DFT results

## HfZrO4 (Pc), Ta on Hf's site, polar orthorhombic phase, Hf and Zr in alternate (001) planes, charge -2, spin 1/2, about C1 symmetry, nucleus: Zr with 7 O at 2.04 to 2.25 Å, 3.4 Å from the atom with the most spin
HSE06 results
remark: hardly checked against measurements for such a metal; this charge is never the stable one; the isotropic part lacks core polarization
axial hyperfine parameter b of ⁹¹Zr (defined by A∥ = a + 2b): 0.84 MHz